Calculated properties

| Crystal | System | Functional | Remark | Result |
|---|---|---|---|---|
| SrO | neutral O vacancy, rock-salt, charge 0 | RPA+ on HSE06's orbitals | this method missed its lab check | E_f relative to half a free O2 molecule 6.85 eV |
| BaF2 | Frenkel pair of F, fluorite-type | r2SCAN | - | defect formation energy (components far apart, each fully charged) 1.78 eV |
| thoria | neutral O-site vacancy, fluorite-type, neutral | r2SCAN | this method missed its lab check | E_f relative to half a free O2 molecule 7.20 eV |
| zirconium dioxide | neutral O-site vacancy (on the site with bonds of Zr 2.05, Zr 2.07, Zr 2.16 Å), monoclinic, neutral | r2SCAN | this method missed its lab check | E_f relative to half a free O2 molecule 6.55 eV |
| barium oxide | neutral O-site vacancy, rock-salt, neutral | RPA+ on r2SCAN's orbitals | r2SCAN's gap at that k-point is only 0.17 eV in one structure, and the RPA is unsure at small gaps; r2SCAN's own value at that k-point differs by 0.39 eV from that with the cell's usual sampling, so the defect's levels disperse or its state differs; this method missed its lab check | E_f relative to half a free O2 molecule 6.46 eV |
| cesium bromide | pair of cation and anion vacancies (Schottky defect), CsCl-type | RPA+ on r2SCAN's orbitals | not checked against measurements | defect formation energy (components far apart, each fully charged) 1.49 eV |
| rubidium iodide | pair of cation and anion vacancies (Schottky defect), rock-salt | RPA+ on r2SCAN's orbitals | - | defect formation energy (components far apart, each fully charged) 2.17 eV |
| barium sulfide | pair of cation and anion vacancies (Schottky defect), rock-salt | r2SCAN | not checked against measurements | defect formation energy (components far apart, each fully charged) 4.74 eV |
| sodium chloride | pair of cation and anion vacancies (Schottky defect), rock-salt | HSE06 | - | defect formation energy (components far apart, each fully charged) 2.04 eV |
| potassium fluoride | pair of cation and anion vacancies (Schottky defect), rock-salt | RPA+ on r2SCAN's orbitals | - | defect formation energy (components far apart, each fully charged) 2.61 eV |
| magnesium sulfide | pair of cation and anion vacancies (Schottky defect), rock-salt | RPA+ on r2SCAN's orbitals | not checked against measurements | defect formation energy (components far apart, each fully charged) 4.07 eV |
| LaAlO3 | neutral O vacancy, rhombohedral, charge 0 | CCSD(T) embedded in RPA+ | this method missed its lab check | E_f relative to half a free O2 molecule 6.96 eV |